DFT results

tetragonal LaRu₂Sn₂B [P4/mmm] was studied in r2SCAN meta-GGA, where its mean imaginary dielectric constant ε₂ due to interband transitions at wavelengths of 800 to 2500 nm equals 18.
cubic Ta₃Cu₃N [Fd3̄m] was studied in r2SCAN meta-GGA, where its N(EF) equals 0.55 per eV per atom.
ScCuIn5 [P4/mmm] was studied in r2SCAN meta-GGA, where its maximum ρλ over the transport axes equals 14.4 ×10⁻¹⁶ Ω m².
Within r2SCAN+U, monoclinic Rb₃Sr₂UO₆ [C2/m] is found to have an O 2p orbital occupancy per atom of 5.1 and a centre of gravity of the occupied O 2p states with respect to the top of the valence band of -2.50 eV.
Within r2SCAN meta-GGA, rhombohedral SrNi₂Ir [R3̄m] is found to have a Ni 3d orbital occupancy per atom of 8.8, a normalized first moment of the occupied Ni 3d projected density of states about EF of -2.03 eV, an Ir 5d orbital occupancy per atom of 8.2 and a normalized first moment of the occupied Ir 5d projected density of states about EF of -3.03 eV.
Within r2SCAN meta-GGA, trigonal YCu₂AgP₂ [P3̄m1] is found to have an enthalpy of formation of -0.6 eV/atom.
Within r2SCAN meta-GGA, tetragonal BiPd₂F₁₁ [I4/mcm] is found to have a density of states effective mass for electrons of 1.1 m_e, an electron effective density of states (Nc) at 300 K of 2.9e+19 cm⁻³, an energy difference between the first and second conduction bands of 0.27 eV, a hole mass of 3.5 m_e, a hole density-of-states effective mass of 3.6 m_e and an effective density of states in the valence band at 300 K of 1.7e+20 cm⁻³.
tetragonal SrMnNiP₂ [I4̄m2] was studied in r2SCAN meta-GGA, where its local magnetic moment on Mn equals 3.16 μ_B, its local magnetic moment on Ni equals -0.25 μ_B and its local magnetic moment on P equals -0.10 μ_B.
Within r2SCAN meta-GGA, tetragonal FeNiPt₆ [P4/mmm] is found to have a Fe 3d orbital occupancy per atom of 6.4, a normalized first moment of the occupied Fe 3d projected density of states about EF of -4.06 eV, a Ni 3d orbital occupancy per atom of 8.7, a normalized first moment of the occupied Ni 3d projected density of states about EF of -1.78 eV, a Pt 5d orbital occupancy per atom of 9.0 and a normalized first moment of the occupied Pt 5d projected density of states about EF of -3.65 eV.
Within r2SCAN meta-GGA, tetragonal Ca₂Cu₃AgSb₄ [P4̄m2] is found to have a V/N of 22 Å3/atom.
monoclinic C₄H₄Br₂CuN₈O₆ [P2₁/c] was studied in r2SCAN+rVV10, where its average Bader volume per Cu atom equals 9.1 Å^3, its average Bader volume per C atom equals 8.3 Å^3, its average Bader volume per O atom equals 15.9 Å^3, its average Bader volume per N atom equals 12.2 Å^3, its average Bader volume per H atom equals 4.6 Å^3 and its average Bader volume per Br atom equals 14.5 Å^3.
Within r2SCAN meta-GGA, Hf2Zn2Al [Cmmm] is found to have a PDOS(EF) of hafnium 5d orbitals per eV per atom of Hf of 0.84, a PDOS(EF) of zinc 3d orbitals per eV per atom of Zn of 0.019 and a PDOS(EF) of aluminum 3p orbitals per eV per atom of Al of 0.16.
Within r2SCAN+rVV10, trigonal Cs₃SrMg₂Cl₉ [P3̄m1] is found to have a density of states effective mass for electrons of 0.40 m_e, an electron effective density of states (Nc) at 300 K of 6.4e+18 cm⁻³, an energy difference between the first and second conduction bands of 0.80 eV, a hole mass of 2.4 m_e, a hole density-of-states effective mass of 8.5 m_e and an effective density of states in the valence band at 300 K of 6.3e+20 cm⁻³.
monoclinic Mg₃CrHf₂N₆ [C2/m] was studied in r2SCAN meta-GGA, where its N(EF) equals 0.27 per eV per atom.
tetragonal TiTaSn [I4/mmm] was studied in r2SCAN meta-GGA, where its volume-normalized absorption cross section of a small nanosphere in water (400–700 nm) equals 14 μm²/μm³ and its volume-normalized absorption cross section of a small nanosphere in water (700–1350 nm) equals 5.3 μm²/μm³.
Within r2SCAN meta-GGA, Hf2Si [Pnma] is found to have a V/N of 19 Å3/atom.
Within r2SCAN meta-GGA, SrLa2Co [R3m] is found to have a modulus of rigidity (G) of 8.0 GPa, a modulus of elasticity of 21.4 GPa, a Poisson's ratio σ of 0.34, a density ρ of 4.79 g cm⁻³, a bulk modulus of 21.0 GPa and a universal anisotropy index (5G_V/GR + KV/KR − 6) of 0.67.
Within r2SCAN meta-GGA, La2Zn4SnGe3 [P-4m2] is found to have a V/N of 21 Å3/atom.
monoclinic Ba₃Mg₂Au₄ [C2/m] was studied in r2SCAN meta-GGA (remark: metallic, and in good metals electrons carry most of the heat), where its bulk-to-shear modulus ratio equals 3.16, its longitudinal sound velocity equals 2.56 km/s, its sound velocity vT (shear mode) equals 1.21 km/s, its average elastic wave velocity vm equals 1.36 km/s, its θD equals 131 K and its minimal lattice thermal conductivity (k_min) equals 0.29 W/(m K).
Co3P6O20 [C2221] was studied in r2SCAN+U, where its effective density of states in the valence band at 300 K equals 1.2e+20 cm⁻³, its energy separation to the next valence band of the same spin equals 0.00 eV and its energy separation between the spin-up and spin-down valence-band maxima equals 0.09 eV.
Within r2SCAN meta-GGA, hexagonal Ni₆Zn₂Ge [P6̄2m] is found to have a distance between the nearest nickel and germanium atoms of 2.37 angstrom and a distance between the nearest nickel and zinc atoms of 2.40 angstrom.
Within r2SCAN meta-GGA, tetragonal Gd₂Au₅Al₁₀Si₂ [I4/mmm] is found to have a V/N of 18 Å3/atom.
Within r2SCAN meta-GGA, monoclinic Pd₆ZnAs₂ [C2/m] is found to have a N(EF) of 0.41 per eV per atom.
Within r2SCAN meta-GGA, cubic RuCuZnGa [F4̄3m] is found to have a Ga 4s orbital occupancy per atom of 1.2, a normalized first moment of the occupied Ga 4s projected density of states about EF of -7.80 eV, a Ga 4p orbital occupancy per atom of 2.6 and a normalized first moment of the occupied Ga 4p projected density of states about EF of -4.33 eV.